vitreous Al$_2$O$_3$, reaction Al-O + H2 → Al-H + H-O of one molecule with one Al-O bond, initial state with the molecule next to one typical site: 1.78 Å bond, target Al with 5 O neighbors, leaving O with 3 Al neighbors, angles to the bond 129° and 136°
functional: r²SCAN+rVV10
remark: a learned potential made the glass
Bader effective charge of the Al being attacked: 2.51 e
Bader charge on the leaving O atom: -1.66 e
Bader charge q of the attacking H from the incoming molecule: 0.00 e
Bader charge on the transferred H atom: -0.02 e

amorphous AlN, reaction Al-N + NH3 → Al-NH2 + H-N of one molecule with one Al-N bond, at one 1.86 Å bond picked for a low product, with the attacked Al bonded to 4 N, and the leaving N to 4 Al at angles of 94°, 101° and 139° to the bond, at the transition state
functional: r²SCAN+rVV10
remark: a learned potential made the glass; other bonds change too; the attacked bond doesn't fully break
Bader effective charge of the Al being attacked: 2.41 e
Bader charge on the leaving N atom: -2.25 e
Bader charge of the molecule-derived N: -1.60 e
Bader charge on the transferred H atom: 0.46 e